Ga3Al2P4As (R3m) / PET-MAD-S 1.6 (machine-learned potential) / K_0: 76 GPa
O6 Si2 Ti1 (C2, no. 5) / LDA / average volume per atom: 12.7 Å³ per atom
In1 Ni4 Si3 Y2 (P-4m2, no. 115) / SevenNet-l3i5 (machine-learned potential) (remark: without LO-TO splitting) / highest-frequency Γ mode without LO–TO splitting: 373 1/cm
Fe1 Lu1 N1 Se1 (P4/mmm, no. 123) / PBEsol (remark: not the ground state) / wavenumber of the lowest-lying optical phonon at the Brillouin zone centre (negative if imaginary): -206.4 1/cm